First-principles data

r²SCAN on r²SCAN+rVV10 geometries predicts that a C atom (in C4FeO4; bonded to O and Fe; one of 4 alike) of the adsorbed product of the step Fe(CO)5 → Fe(CO)4* + CO on β-Si3N4(0001) with 6.0 NH2 and 6.0 NH per nm² (coverage 0.67 per nm²) (remark: the product may have lower forms; less sure, as electrons probably drifted into a level that the hole pulls down) has a Bader charge of C (with the core hole, counting its charge) of 0.32 e and an adsorbate's gain of Bader electrons with the core hole (which overstates the charge transfer) of 0.18.

r²SCAN on r²SCAN+rVV10 geometries gives a C atom (in C5H5Mg; bonded to H, 2 C and Mg; one of 5 alike) of the adsorbed product of the step O-H* + MgCp2 → O-Mg(C5H5)* + CpH on In₂O₃(111) (bixbyite, hydroxylated, bridging OH: 3.4 nm⁻²) (0.56 nm⁻² coverage) (remark: the product may have lower forms) a Bader charge of C (ground state) of -0.19 e, a Bader charge of C (with the core hole, counting its charge) of -1.29 e, an adsorbate's gain of Bader electrons with the core hole (which overstates the charge transfer) of 0.08 and a range of the initial-state C 1s shifts over the like atoms (highest less lowest) of 0.19 eV.

r²SCAN on r²SCAN+rVV10 geometries predicts that a C atom (in C2H6O3P; bonded to 3 H and O; one of 2 alike) of the adsorbed product of the step O-H* + PO(OMe)3 → O-PO(OMe)2* + MeOH on (101)-oriented α-cristobalite SiO₂ with a single-silanol surface concentration of 4.9 × 10¹⁴ cm⁻² (0.61 nm⁻² coverage) (remark: the product may have lower forms) has a Bader charge of C (ground state) of 0.42 e, a Bader charge of C (with the core hole, counting its charge) of -0.59 e, an adsorbate's gain of Bader electrons with the core hole (which overstates the charge transfer) of 0.07 and a range of the initial-state C 1s shifts over the like atoms (highest less lowest) of 0.20 eV.

r2SCAN meta-GGA predicts that interstitial C in MoN (Pnma) (most stable site, C takes a site of N and pushes that atom out, C next to 6 Mo, host N displaced off the lattice sites) has a Bader charge of C of -1.37 e and a Bader volume of C of 9.2 Å³.

r²SCAN on r²SCAN+rVV10 geometries gives a C atom (in CHO2; bonded to H and 2 O) of reacted HCOOH (split into CHO2 (on Ga) and H (on N)) on bare GaN(101̄0) surface (1.01 nm⁻² coverage) (remark: other products may be lower) a Bader charge of C (ground state) of 1.66 e.

r²SCAN on r²SCAN+rVV10 geometries gives a C atom (in C5H7O2; bonded to 3 H and C; one of 2 alike) of reacted acetylacetone (enol) (split into C5H7O2 (on C) and H (on C)) on hydrogen-free diamond(100) (2×1) symmetric-dimer surface (0.99 nm⁻² coverage) (remark: other products may be lower) a Bader charge of C (ground state) of 0.01 e, a Bader charge of C (with the core hole, counting its charge) of -1.14 e and an adsorbate's gain of Bader electrons with the core hole (which overstates the charge transfer) of 0.31.

r²SCAN on r²SCAN+rVV10 geometries predicts that a C atom (in C5H5Co; bonded to H, 2 C and Co; one of 5 alike) of the adsorbed product of the step Co(C5H5)(CO)* → Co(C5H5)* + CO* (earlier: CoCp(CO)2 dissociates at its bond to CO) on bare Pt(111) (coverage 0.94 per nm²) (remark: the program warned about the relaxation's electronic state; the product may have lower forms) has a Bader charge of C (ground state) of -0.12 e, a Bader charge of C (with the core hole, counting its charge) of -1.23 e, an adsorbate's gain of Bader electrons with the core hole (which overstates the charge transfer) of 0.85 and a range of the initial-state C 1s shifts over the like atoms (highest less lowest) of 0.10 eV.

r²SCAN on r²SCAN+rVV10 geometries predicts that a C atom (bonded to H and 2 C, and to Ir of the surface) of intact adsorbed (1,3-cyclohexadiene)(methylcyclopentadienyl)iridium on 0.25 ML O(fcc)/Ir(111)-(2×2) (0.98 nm⁻² coverage) (remark: partly dissociated, with a bond stretched by over 18%; a bond of the surface opens) has a Bader charge of C (ground state) of -0.12 e, a Bader charge of C (with the core hole, counting its charge) of -1.06 e and an adsorbate's gain of Bader electrons with the core hole (which overstates the charge transfer) of 0.88.

r²SCAN on r²SCAN+rVV10 geometries gives a C atom (bonded to 3 H and Al; one of 2 alike) of intact adsorbed AlMe2(OiPr) on Si(100)-(2×1), with one F on each dimer atom (coverage 0.85 per nm²) (remark: at best metastable, as a reacted form is lower) a Bader charge of C (ground state) of -0.74 e, a Bader charge of C (with the core hole, counting its charge) of -1.37 e and an adsorbate's gain of Bader electrons with the core hole (which overstates the charge transfer) of 0.09.

r²SCAN on r²SCAN+rVV10 geometries predicts that a C atom (in C2H5S; bonded to 3 H and C) of reacted EtSH (split into C2H5S (on Hf) and H (on O)) on bare amorphous HfO2 (coverage 0.84 per nm²) (remark: one small patch, and a learned potential made the glass; other products may be lower) has a Bader charge of C (ground state) of 0.06 e, a Bader charge of C (with the core hole, counting its charge) of -1.07 e and an adsorbate's gain of Bader electrons with the core hole (which overstates the charge transfer) of 0.17.

r²SCAN on r²SCAN+rVV10 geometries gives a C atom (in C8H13Pt; bonded to 3 C and Pt) of the adsorbed product of the step Pt(MeCp)Me3 → Pt(MeCp)Me2* + Me* on bare Rh(111) surface (1.01 nm⁻² coverage) (remark: the product may have lower forms; a charge-transfer final state, so the main line may lie higher) a Bader charge of C (with the core hole, counting its charge) of -1.20 e, a local spin moment of C (with the core hole) of 0.00 μB and an adsorbate's gain of Bader electrons with the core hole (which overstates the charge transfer) of 0.89.

r2SCAN meta-GGA gives C at a vacancy trap on the Ni sublattice of NiSi₂ (Fm3̄m) (C in 4-fold Si coordination) a Bader charge of C of -2.54 e and a Bader volume of C of 14.8 Å³.

r²SCAN on r²SCAN+rVV10 geometries predicts that a C atom (in CH3; bonded to 3 H, and to Cu of the surface) of reacted Hf(MeCp)2Me(OMe) (split into C13H17HfO (on O) and CH3 (on Cu)) on bare Cu₂O(111) surface (0.81 nm⁻² coverage) (remark: another termination may be more stable; the surface is metastable, as it has a lower form; includes a rearrangement of the slab; other products may be lower) has a Bader charge of C (ground state) of -0.26 e, a Bader charge of C (with the core hole, counting its charge) of -1.14 e and an adsorbate's gain of Bader electrons with the core hole (which overstates the charge transfer) of 0.41.

r²SCAN on r²SCAN+rVV10 geometries predicts that a C atom (in C2H5; bonded to 2 H and C, and to Si of the surface) of reacted AlEt3 (split into C4H11AlO (with OH from the slab, with no bond to the surface) and C2H5 (on Si)) on Si₀.₅Ge₀.₅(100) slab with one Si-bound OH and one Ge-bound H per dimer, alternating between the two sides of the row (0.82 nm⁻² coverage) (remark: one random arrangement of the alloy; other products may be lower) has a Bader charge of C (ground state) of -0.63 e, a Bader charge of C (with the core hole, counting its charge) of -1.36 e and an adsorbate's gain of Bader electrons with the core hole (which overstates the charge transfer) of 0.28.

r²SCAN on r²SCAN+rVV10 geometries predicts that a C atom (bonded to 2 H and C, and to Ru of the surface) of intact adsorbed (2,4-dimethylpentadienyl)(ethylcyclopentadienyl)ruthenium on bare RuAl(110) surface (1.00 nm⁻² coverage) (remark: partly dissociated, with a bond stretched by over 18%) has a Bader charge of C (ground state) of -0.32 e, a Bader charge of C (with the core hole, counting its charge) of -1.29 e and an adsorbate's gain of Bader electrons with the core hole (which overstates the charge transfer) of 0.82.

r²SCAN on r²SCAN+rVV10 geometries predicts that a C atom (in C2H3O2; bonded to 3 H and C) of reacted acetic acid (split into C2H3O2 (on Y) and H (on O)) on Y₂O₃(111) (bixbyite, hydroxylated, bridging OH: 3.1 nm⁻²) (0.52 nm⁻² coverage) (remark: other products may be lower) has a Bader charge of C (ground state) of -0.02 e, a Bader charge of C (with the core hole, counting its charge) of -1.10 e and an adsorbate's gain of Bader electrons with the core hole (which overstates the charge transfer) of 0.10.